First-principles data

DFT (r2SCAN) predicts that Fe10Al (I4/mmm) has a formation energy of -0.05 eV atom⁻¹. DFT (r2SCAN) gives Ba12HfO20 (I4/mmm, No. 139) a formation energy of -2.50 eV atom⁻¹. DFT (r2SCAN) predicts that CsAlW2O8 (cesium aluminum tungstate) (Cmcm, No. 63) has a formation energy of -2.53 eV atom⁻¹. DFT (r2SCAN) predicts that Pt7Sc16Ge8 (Pm, No. 6) has a formation energy of -1.08 eV atom⁻¹. r²SCAN+U gives BaCu3Ni4P8O28 (P2, No. 3) a formation energy of -2.11 eV atom⁻¹. DFT (r2SCAN) predicts that RhSr (I4_1/amd, No. 141) has a formation energy of -0.23 eV atom⁻¹. DFT (r2SCAN) predicts that Lu2Ca6O9 (P-3m1, No. 164) has a formation energy of -3.37 eV atom⁻¹. DFT (r2SCAN) gives NaHg2InS4 (I-42m) a formation energy of -0.63 eV atom⁻¹. r²SCAN+rVV10 predicts that MgLa2BaSe5 (Pnma, No. 62) has a formation energy of -2.14 eV atom⁻¹. HSE06+D3 predicts that Mo2WSe2S16 (P312, No. 149) has a formation energy of -0.35 eV atom⁻¹. r²SCAN+rVV10 gives Sc2Pr2SrO7 (P2_1, No. 4) a formation energy of -3.69 eV atom⁻¹. DFT (r2SCAN) predicts that RuBa39O40 (P4/m, No. 83) has a formation energy of -2.68 eV atom⁻¹. DFT (r2SCAN) predicts that Hf18Si11N31 (P-62m, No. 189) has a formation energy of -1.48 eV atom⁻¹. r²SCAN+rVV10 predicts that Cd3Cs2S4 (Ibam, No. 72) has a formation energy of -1.05 eV atom⁻¹. r²SCAN+rVV10 gives Be4TeSe3 (P3m1) a formation energy of -0.78 eV atom⁻¹. DFT (r2SCAN) predicts that NaAlO2 (sodium aluminum dioxide) (Pbca, No. 61) has a formation energy of -2.82 eV atom⁻¹. Measurements on NaAlO2 (Pna21) find a formation enthalpy of -273 kcal/mol (298 K). r²SCAN+rVV10 predicts that ScBiPbO6 (P4_2nm, No. 102) has a formation energy of -1.81 eV atom⁻¹. DFT (r2SCAN) predicts that Os4AlSi3 (Im-3m) has a formation energy of -0.40 eV atom⁻¹. hybrid DFT (HSE06) gives pseudowollastonite-type barium metagermanate a formation energy of -2.38 eV atom⁻¹. DFT (r2SCAN) predicts that Al7GaRu5 (I4mm, No. 107) has a formation energy of -0.71 eV atom⁻¹. DFT (r2SCAN) predicts that Al8HfC7 (R-3m, No. 166) has a formation energy of -0.33 eV atom⁻¹. r²SCANh gives TaIrTi6Sr16O32 (P-1, No. 2) a formation energy of -3.23 eV atom⁻¹. DFT (r2SCAN) predicts that GaAsO4 (gallium(III) arsenate) (P2/c, No. 13) has a formation energy of -1.65 eV atom⁻¹. In the lab, GaAsO4 (P3121) shows a formation enthalpy of -240.6 kcal/mol (298 K). DFT (LDA) gives Sn4AuNi11Te8 (P6_3/mmc, No. 194) a formation energy of -0.24 eV atom⁻¹.